Computed values

Task: estimate the DFT (r2SCAN) result for the tantalum niobium tungsten carbide TaNbW2C4 in #10 ((100) in-plane biaxial strain of -1%).
Answer: N(E) within ~0.2 eV of EF 0.378 states/eV per atom, strain energy Es 4.150 meV atom⁻¹ and mean in-plane normal stress in the tension-positive convention -6.182 GPa

Task: estimate the WC result for the hafnium tantalum molybdenum carbide HfTa2MoC4 in #160 (+1.5% axial strain in the [1-100] direction).
Answer: N(E) within ~0.2 eV of EF 0.328 states/eV per atom

Task: estimate the DFT-PBEsol result for NbSi3C2Ge2 in #38 (at 10 gigapascals).
Answer: N(E) within ~0.2 eV of EF 0.311 states/eV per atom

Task: estimate the DFT-PBEsol result for intermetallic Ta3Mo4 in #12.
Answer: N(E) within ~0.2 eV of EF 0.489 states/eV per atom

Q: What does DFT-PBE give for TiPt3Si3Ge in #6?
A: The N(E) within ~0.2 eV of EF is 0.547 states/eV per atom.

Task: estimate the DFT-PBEsol result for the indium ruthenium fluoride InRuF4 in #215.
Answer: N(E) within ~0.2 eV of EF 0.980 states/eV per atom, spin polarisation near the Fermi level -84.53 % and maximum local spin moment 2.385 Bohr magnetons

Q: What does DFT-PBEsol give for rock-salt LaAs (+0.5% axial strain in the [111] direction) (remark: doubtful)?
A: The N(E) within ~0.2 eV of EF is 0.116 states/eV per atom.

Task: estimate the DFT (LDA) result for the zirconium tin sulfide ZrSnS4 in #115 (at 2 gigapascals) (remark: doubtful).
Answer: N(E) within ~0.2 eV of EF 0.124 states/eV per atom

Q: What does WC give for the titanium carbide TiC in #194?
A: The N(E) within ~0.2 eV of EF is 0.122 states/eV per atom.

Task: estimate the SCAN result for Zr4Si3Ge in P2/m.
Answer: N(E) within ~0.2 eV of EF 0.377 states/eV per atom

Task: estimate the DFT (r2SCAN) result for ZrNbN2 in P4/mmm (-3.6% biaxial strain in the (110) plane).
Answer: N(E) within ~0.2 eV of EF 0.392 states/eV per atom, mean carrier speed at the Fermi energy 8.859 10⁵ m/s, strain energy Es 70.40 meV atom⁻¹ and mean in-plane normal stress in the tension-positive convention -30.75 GPa

Task: estimate the DFT-PBEsol result for WMoRuCo in Pmmm.
Answer: N(E) within ~0.2 eV of EF 0.830 states/eV per atom and mean carrier speed at the Fermi energy 5.163 10⁵ m/s